- orthorhombic HgPbSn₂SeTe₃ (Amm2): DFT (LDA) atomic volume 28.9 A^3/atom
- SnSiTe, nanosheet: DFT (PBEsol) N(E) within ~0.4 eV of E_F 0.434 states/eV per atom
- trigonal indium aluminum phosphide InAl₂P₃ (P3m1), neutral indium self-interstitial (Inᵢ), 24-atom cell, from the pure elements: DFT (PBEsol) (remark: doubtful: it includes the strain energy of another functional's geometry) energy of formation 3.77 eV
- 1T-LiTiS2 (P-3m1): DFT (LDA) N(E) within ~0.4 eV of E_F 0.427 states/eV per atom
- orthorhombic sodium strontium cadmium antimonide Na₂SrCdSb₂ (Pmc2₁), neutral missing antimony atom (V_Sb) (next to 2 Cd, 6 Na and 1 Sr), 24-atom cell, from the pure elements: r2SCAN+rVV10 (remark: doubtful: it includes the strain energy of another functional's geometry) energy of formation 2.40 eV
- rock salt zirconium nitride (Fm3̄m), (001) face, 11.4 Å film: PW91 electron work function 2.32 eV [measured: ZrN (Fm-3m): work function = 3.9 eV]
- orthorhombic gallium aluminum nitride Ga₄AlN₅ (Imm2): SevenNet-0 (machine-learned potential) atomic volume 11.5 A^3/atom
- monoclinic TiZrSe₂Te₂ (Pm), nanosheet, 3 layers: PBE+D3(BJ) (remark: doubtful) N(E) within ~0.2 eV of E_F 0.290 states/eV per atom
- trigonal In₃P₂As (P3m1), (112̄0) face, 6.3 Å film: PBE+D3 calculated min. direct gap 0.832 eV
- monoclinic In₃TeSeS (Cm), nanosheet, 1 layer: PBE+D3(BJ) (remark: doubtful) CBM depth below vacuum 4.22 eV
- rhombohedral Cd₅S₃Se₂ (R3m), (112̄0) face, 6.4 Å film: revPBE+D3 valence band maximum below the vacuum level 5.71 eV
- orthorhombic strontium hafnate (Pnma): DFT (PBEsol) atomic volume 13.4 A^3/atom
- B2 nickel monoaluminide, (110) face, 16.4 Å film: DFT (PBEsol) (remark: doubtful: it includes the strain energy of another functional's geometry) surface energy γ 1.87 J/m2
- rock salt hafnium nitride: LDA (VWN) calculated energy gap 0.00 eV [measured: band gap = 0 eV (a metal, no gap)]
- titanium disilicide, (001)-cut slab, about 8 Å thick: DFT (PBEsol) electron work function 3.79 eV
- tetragonal Hf₅CN₄ (I4/m), neutral nitrogen self-interstitial (Nᵢ), 30-atom cell: DFT (PBE) N(E) within ~0.4 eV of E_F 0.222 states/eV per atom
- V2CSi (R-3m), N substituting for C, 25% N: DFT (PBEsol) a 2.859 angstrom, lattice constant c 18.98 angstrom, average distance from the dopant site to its 6 nearest neighbors 1.976 angstrom, per-atom volume change ΔV/V_0 -0.509 %
- monoclinic BiSbSeTe₂ (C2/m), nanosheet, 1 layer: GLLB-SC calculated min. direct gap 1.590 eV
- monoclinic sodium orthoantimonate (P2/c): LAK (remark: doubtful) harmonic mean of the directional hole effective masses 3.466 m₀
- rhombohedral intermetallic PdAuAl₄ (R3̄m), (112̄0) face, 8.5 Å film: DFT (LDA) N(E) within ~0.2 eV of E_F 0.421 states/eV per atom
- orthorhombic tantalum vanadium phosphide TaVP₂ (Imm2), (100) face, 4.8 Å film: DFT (PBE) N(E) within ~0.2 eV of E_F 1.080 states/eV per atom
- monoclinic yttrium niobate (P2/c), neutral yttrium self-interstitial (Yᵢ), 24-atom cell: DFT (PBE) total spin moment m_s of the cell 1 Bohr magnetons, maximum spin magnetic moment on a single atom 0.346 Bohr magnetons
- hexagonal MoTaS₂Te₂ (P6̄m2), substitutional scandium impurity at the molybdenum site (Sc_Mo), 1 in 4: DFT (PBEsol) (remark: doubtful) N(E) within ~0.4 eV of E_F 0.685 states/eV per atom
- tetragonal GeSi₅N₈ (I4̄), substitutional aluminum impurity at the silicon site (Al_Si) (site 2 of 2), 1 in 10: RPBE total spin moment m_s of the cell 0.997 Bohr magnetons, maximum spin magnetic moment on a single atom 0.064 Bohr magnetons
- hexagonal Al₂SeS (P6̄m2), substitutional lead impurity at the aluminum site (Pb_Al) (next to 1 Al and 3 S), 1 in 16: PBE+D3(BJ) a 3.664 angstrom, lattice constant c 15.72 angstrom, average distance from the dopant site to its 4 nearest neighbors 2.924 angstrom, per-atom volume change ΔV/V_0 -0.276 %
- Ti2Zr3N5 (Immm): DFT (PBEsol) density 6.716 g cm⁻³, avg. NN distance r_NN 2.171 angstrom, a 3.123 angstrom, cell length b 4.451 angstrom, lattice constant c 15.63 angstrom, average distance from Ti to its 6 nearest neighbors 2.171 angstrom
- ZrTe (P-6m2), Ti substituting for Zr, 12.5% Ti: DFT (PBE) a 3.785 angstrom, lattice constant c 3.861 angstrom, average distance from the dopant site to its 6 nearest neighbors 2.870 angstrom, per-atom volume change ΔV/V_0 -1.294 %
- EuGe2-type calcium disilicide, (112̄0) face, 15.5 Å film: DFT (PBEsol) surface energy γ 0.86 J/m2
- rhombohedral Hg₄Cd₄TeS₃Se₄ (R3m): PBE+D3 (remark: doubtful: it includes the strain energy of another functional's geometry) energy relative to the composition-weighted average of CdHgSSe and CdHgTeSe in their R3m forms 6.769 meV atom⁻¹
- Co2ZrSi2 (I4/mmm), Mn substituting for Co, 1 in 10: DFT (PBEsol) a 3.727 angstrom, lattice constant c 9.526 angstrom, average distance from the dopant site to its 4 nearest neighbors 2.228 angstrom, per-atom volume change ΔV/V_0 0.599 %
- orthorhombic Ga₃InSbAs₃ (Amm2): DFT (PBE) (remark: doubtful) Hill-averaged shear modulus G_H 30.28 GPa, E_Hill 76.19 GPa, ν_H 0.258, Vickers hardness H_V from an empirical formula 4.572 GPa, longitudinal sound velocity v_l (polycrystalline) 4.236 km/s, v_t (polycrystal) 2.419 km/s
- tetragonal BiOCl (P4/nmm), sheet, 1 layer: PBE+D3(BJ) CBM depth below vacuum 4.65 eV